Compound, Symmetry, Case, Method, Remark, Result, measured
TaNb2C3, P-3m1, "Ti substituting for Nb, 1 in 8", PBE, -, mean density of states in a window of roughly ±0.4 eV centred on EF 0.350 states/eV per atom, -
Nb2VTiN4, P-3m1, -, r²SCAN, -, mean density of states in a window of roughly ±0.4 eV centred on EF 0.506 states/eV per atom, -
Pb₂TiSnO₆, Fm3̄m, -, LDA, -, ΔEf -2.28 eV per atom, -
NiW, P4/mmm, -, SevenNet-0 (machine-learned potential), -, V/N 13.4 A^3/atom, -
(101̄0)-oriented LaNiZn surface, P6̄2m, thickness t = 18.5 Å, PBEsol, -, mean density of states in a window of roughly ±0.2 eV centred on EF 0.747 states/eV per atom, -
(112̄0)-oriented AgAuCuSn surface, P3m1, thickness t = 8.4 Å, r²SCAN, "doubtful: the k-mesh, or the interpolation on it, may be too coarse", mean density of states in a window of roughly ±0.2 eV centred on EF 0.300 states/eV per atom, -
CaF2-type cobalt disilicide, -, "Ag at the Co position (Ag_{Co}), substitution level 1/8", MS2, -, mean density of states in a window of roughly ±0.4 eV centred on EF 0.285 states/eV per atom, -
chalcopyrite magnesium silicon arsenide, I4̄2d, "neutral antisite Mg on the Si sublattice (Mg_{Si}), 32-atom simulation cell, with respect to the elemental phases", PBEsol, doubtful, defect formation enthalpy ΔHf 1.30 eV, -
(101)-oriented CaFe₂P₂ surface, I4/mmm, thickness t = 7.1 Å, vdW-DF, doubtful: it includes the strain energy of another functional's geometry, surface energy σ 1.62 J m-2, -
InAlPAs, R3m, "neutral antisite As on the In sublattice (As_{In}), supercell of 28 atoms", PBE, -, average outward displacement of the defect's nearest neighbors 0.005 angstrom; maximum atomic displacement in the host lattice 0.187 angstrom, -
CoNiAl2, P4/mmm, "Au substituting for Ni, 25% Au", TPSS, -, mean density of states in a window of roughly ±0.4 eV centred on EF 0.403 states/eV per atom; spin polarisation in the vicinity of the Fermi level 6.62 %; total spin moment ms of the cell 2.954 μ_B; maximum site-projected spin moment 0.717 μ_B, -
(101̄0)-oriented CuBi surface, P6₃/mmc, thickness t = 7.5 Å, PBE+D3(BJ), -, mean density of states in a window of roughly ±0.2 eV centred on EF 0.291 states/eV per atom, -
(101̄0)-oriented InScS₃ surface, P6₃/mmc, thickness t = 7.2 Å, rev-vdW-DF2, -, ionization energy 6.30 eV, -
Ta3Nb3Sn2, Pmm2, -, PBE, -, V/N 19.0 A^3/atom, -
Pd₂GeSi, P4mm, "Sb at the Ge position (Sb_{Ge}), substitution level 1/8", PBEsol, -, mean density of states in a window of roughly ±0.4 eV centred on EF 0.293 states/eV per atom, -
RuNiAl₂, P4/mmm, -, WC, -, mean density of states in a window of roughly ±0.4 eV centred on EF 0.374 states/eV per atom, -
silica, P6₃22, "S at the O position (S_{O}) (site 2 of 2), substitution level 1/24", SevenNet-l3i5 (machine-learned potential), -, energy of substitution 4.29 eV, -
manganese phosphorus trisulfide, C2/m, "Mg at the Mn position (Mg_{Mn}), substitution level 1/6", rev-vdW-DF2, -, a-axis length 6.008 angstrom; unit-cell edge length b 10.42 angstrom; lattice parameter c 6.707 angstrom; average distance from the impurity site to the 6 nearest atoms 2.606 angstrom; volumetric strain based on volume per atom 0.721 %, -
boron arsenide, P6₃/mmc, "nanosheet, number of layers: 2", vdW-DF-cx, -, ionization energy 5.10 eV, -
SrAlSnH, P3m1, "P at the Sn position (P_{Sn}), substitution level 1/9", r²SCAN, -, a-axis length 4.464 angstrom; lattice parameter c 5.089 angstrom; average distance from the impurity site to the 3 nearest atoms 2.461 angstrom; volumetric strain based on volume per atom -1.884 %, -
CdSbS₂Br, C2/m, "Se at the Br position (Se_{Br}), dopant: Se, 25%", rVV10, -, total spin moment ms of the cell 0.999 μ_B; maximum site-projected spin moment 0.433 μ_B, -
(010)-oriented K₄NaCl₅ surface, Immm, thickness t = 6.2 Å, HSE06@PBE, -, calculated energy band gap 6.13 eV, -
potassium bromide, R3̄m, with -2.4% equibiaxial strain applied parallel to (111), TPSS, -, calculated max. energy gap near EF 4.763 eV; calculated energy gap between occupied and unoccupied states 4.763 eV, "unstrained KBr (phase not stated): band gap 7.4 eV (from Wannier series limit, n=1 and 2 lines, optical exciton series)"
TaW₂Mo₃, Cmm2, -, EAM (force field), -, lowest zone-center optical phonon frequency (negative if imaginary) 65.50 cm-1, -
Ge2Si3, Imm2, "neutral Si vacancy (site 1 of 6), 30-atom cell", PBE, -, calculated energy gap between occupied and unoccupied states 0.000 eV, -
boron nitride, P6̄m2, "neutral F in an interstitial position (Fᵢ), N-rich environment, 36 atoms per supercell", rev-vdW-DF2, -, defect formation enthalpy ΔHf 0.18 eV, -
3R-MoSeS, R3m, -, PBE+D3(BJ), -, crystal density 6.258 g/cc; average nearest-neighbor distance 2.444 angstrom; a-axis length 3.216 angstrom; lattice parameter c 18.39 angstrom; mean S–neighbor distance (3 nearest neighbors) 2.403 angstrom; mean Se–neighbor distance (3 nearest neighbors) 2.526 angstrom, -
(101̄0)-oriented Zr₂AlN MAX phase surface, -, thickness t = 11.3 Å, PBE, -, average nearest-neighbor distance 2.396 angstrom; film thickness measured between the outermost atomic centers 9.795 angstrom; shortest interatomic distance 2.196 angstrom, -
Co₃Ni₄Cu₃, P3m1, -, PET-OMat-S (machine-learned potential), -, bulk modulus B0 177 GPa, -
Mg₂Zn₂S₃Se, P3m1, "Sb at the S position (Sb_{S}) (next to 1 Mg and 3 Zn), ε_biaxial = +1.6%, strain plane (0001) in the ordered-cell basis, Sb doping level 16.7%", PBEsol, doubtful, total spin moment ms of the cell 0.306 μ_B; maximum site-projected spin moment 0.113 μ_B, -
InGa3Al2P6, R3, "neutral Ga-on-P antisite (site 3 of 4), 24-atom cell, from the pure elements", WC, doubtful: it includes the strain energy of another functional's geometry, defect formation enthalpy ΔHf 2.61 eV, -
Sn₅GeN₈, Pm, -, PBEsol, doubtful: the cell and its end members may not have kept one structure, energy relative to the composition-weighted average of Ge₃N₄ and Sn₃N₄ in their P63/m forms 29.02 meV per atom, -